Calculated properties

Crystal, Symmetry, System, Method, Remark, Result
La4SnSbSe2, "P2/m, #10", "neutral Sn vacancy, 32-atom cell", optPBE-vdW, -, electronic density of states near the Fermi level (within about 0.4 eV) 0.546 states/eV per atom
Mn-Co-Ni compound Mn4Co3Ni, "Fmm2, #42", -, BLYP, -, electronic density of states near the Fermi level (within about 0.4 eV) 1.285 states/eV per atom
4Hb-TaS2, -, "Ca atom occupying a Ta lattice site (site 1 of 2), 1 in 12", HSE06+D3(BJ), -, electronic density of states near the Fermi level (within about 0.4 eV) 0.371 states/eV per atom
SrRu2SiP, I4mm, "(100) surface, 4.1 Å film", HSEsol, -, electronic density of states near the Fermi level (within about 0.2 eV) 0.434 states/eV per atom
Cd3HgSe4, Pm, "Au substituting for Cd (site 1 of 3), 1 in 12", r2SCAN, -, "unit-cell edge length a 7.096 Å; b lattice parameter 4.337 Å; cell parameter along the c axis 7.489 Å; ⟨dNN⟩ (dopant site, 4-fold coordination) 2.592 Å; relative change in mean atomic volume -0.794 %"
SiC, -, "P substituting for Si in a sheet, 2.78% P", HSE06, -, electron affinity (EA) 2.39 eV
Ti-Rh compound Ti2Rh, "I4/mmm, #139", "Cu atom occupying a Ti lattice site, 1 in 18", HSE06, -, electronic density of states near the Fermi level (within about 0.4 eV) 0.449 states/eV per atom
weberite-type MgAg2InF7, -, "Cd atom occupying an In lattice site, 1 in 4", SOGGA11, -, cell spin magnetic moment 1 μ_B; largest local spin magnetic moment μ_spin 0.296 μ_B
Ca2SiGeO6, "Fm-3m, #225", -, r2SCAN+D3(BJ), doubtful: it includes the strain energy of another functional's geometry, mixing energy relative to CaSiO3 and CaGeO3 in the Pm-3m structure 1.379 meV atom⁻¹
Y2Sc2AlN5, C2/m, "(100) surface, 14.1 Å film", PET-OMAD-S (machine-learned potential), -, surface energy per unit area 2.72 J m⁻²
HfPtPd2, Cmcm, "(001) surface, 9.2 Å film", r2SCAN+SOC, doubtful: it includes the strain energy of another functional's geometry, surface energy per unit area 1.74 J m⁻²
Sr-Ca-Mg-Au compound SrCa2MgAu4, "R-3m, #166", "(10-10) face, 4.3 Å film", PBEsol, -, electronic density of states near the Fermi level (within about 0.2 eV) 0.518 states/eV per atom
magnesium nickel germanide MgNi6Ge6, "P6/mmm, #191", "(10-11) face, 7.6 Å film", r2SCAN+rVV10, -, vacuum work function 4.79 eV
Co-Ni-Cu-Al compound CoNiCuAl2, "P3m1, #156", "neutral Co self-interstitial, 30-atom cell, from the pure elements", r2SCAN+rVV10, doubtful: it includes the strain energy of another functional's geometry, defect formation energy -1.25 eV
Sn3GeSi2, Cm, "As substituting for Sn (site 2 of 6), 1 in 18", optB86b-vdW, doubtful: it includes the strain energy of another functional's geometry, substitution energy E_sub 0.30 eV
molybdenum rhenium sulfide MoReS4, "Pmmn, #59", "sheet, 1 layer", r2SCAN+D3(BJ), -, theoretical energy band gap 0.00 eV
Al2Si2O7, C2/m, -, vdW-DF3-opt2, doubtful, direction-averaged hole mass mh (harmonic mean) 2.359 m₀
indium gallium aluminum antimonide In3Ga3Al2Sb8, "Cm, #8", "neutral Ga vacancy (site 1 of 3), 48-atom cell, from the pure elements", HSE06, doubtful: it includes the strain energy of another functional's geometry, defect formation energy 2.66 eV
cesium lanthanum cadmium telluride CsLaCdTe3, "Cmcm, #63", -, r2SCAN, -, theoretical maximum gap around the Fermi energy 2.158 eV; theoretical E_LUMO − E_HOMO 2.158 eV
Co-Cu-Al compound Co3CuAl4, "P4/mmm, #123", "(110) face, 10.0 Å film", PBEsol, -, electronic density of states near the Fermi level (within about 0.2 eV) 0.607 states/eV per atom
NaCl-type GaTe, -, "(001) face, 17.4 Å film", LDA, -, electronic density of states near the Fermi level (within about 0.2 eV) 0.396 states/eV per atom
TiTaNi2Si2, Amm2, -, PET-OMat-S (machine-learned potential), -, Hill-averaged shear modulus GH 47.47 GPa; E_VRH 129.8 GPa; Poisson's ratio (Voigt–Reuss–Hill average) 0.367; polycrystalline longitudinal sound velocity 5.276 km/s; polycrystalline transverse sound velocity 2.417 km/s; elastic-constant Debye temperature TD 338.9 K
copper hafnium phosphide Cu2HfP2, "P-3m1, #164", -, HSE06, -, electronic density of states near the Fermi level (within about 0.2 eV) 0.079 states/eV per atom
Hf-In compound HfIn2, "Cmmm, #65", "(010) face, 20.2 Å film", HSE06, doubtful: it includes the strain energy of another functional's geometry, surface energy per unit area 1.19 J m⁻²